{"formula": "slab model of the monoclinic HfO2 (-111) surface (P21/c, free-standing, 5 cation layers)", "case": "at -3% biaxial strain, bare", "xc": "r2SCAN+rVV10", "remark": "not checked against measurements", "effective coordination number in cation layer 1 (counted from the surface, mean of both faces)": 5.9, "effective coordination number in cation layer 2 (counted from the surface, mean of both faces)": 6.8, "effective coordination number in cation layer 3 (counted from the surface, mean of both faces)": 6.8}
{"formula": "substrate-free ZrO2 film with a thickness of 8 cation layers, cut parallel to the (101) plane of the polar Pca21 crystal", "case": "polar axis c, with 3 × (O replaced by NH) on each face per 37 Å² cell, faces named by its polarization as cut", "xc": "r2SCAN+rVV10", "remark": "not checked against measurements; the film left that phase as it relaxed, and what it became depends on the search", "effective coordination number in cation layer 1 (counted from the polarization's positive face)": 5.4, "effective coordination number in cation layer 2 (counted from the polarization's positive face)": 6.1, "effective coordination number in cation layer 3 (counted from the polarization's positive face)": 6.7, "effective coordination number in cation layer 4 (counted from the polarization's positive face)": 6.5, "effective coordination number in cation layer 5 (counted from the polarization's positive face)": 6.5, "effective coordination number in cation layer 6 (counted from the polarization's positive face)": 6.7}
{"formula": "slab model of the monoclinic Hf0.5Zr0.5O2 (001) surface (P21/c, free-standing, 6 cation layers)", "case": "Hf and Zr in alternate planes, with 1 HF taken up on each face per 27 Å² cell", "xc": "r2SCAN+rVV10", "remark": "not checked against measurements; sensitive to the arrangement of H", "effective coordination number in cation layer 1 (counted from the face with the higher vacuum level)": 6.2, "effective coordination number in cation layer 2 (counted from the face with the higher vacuum level)": 6.6, "effective coordination number in cation layer 3 (counted from the face with the higher vacuum level)": 6.7, "effective coordination number in cation layer 4 (counted from the face with the higher vacuum level)": 6.7, "effective coordination number in cation layer 5 (counted from the face with the higher vacuum level)": 6.6, "effective coordination number in cation layer 6 (counted from the face with the higher vacuum level)": 6.1}